Calculated properties

Compound	Case	Method	Remark	ΔΦe, positive for increasing effective work function [eV]
substitutional Al at the Ti site in an amorphous HfO₂ stack between TiN(111) electrodes with 5.2 extra O/nm²	electrode termination layer at interface 1, bonded to 3 N and 3 O atoms, sheet density 8.6×10¹³/cm²	GGA-PBEsol	one site in one model; the oxide holds a little charge at the Fermi level; only its sign was checked against measurements	-0.02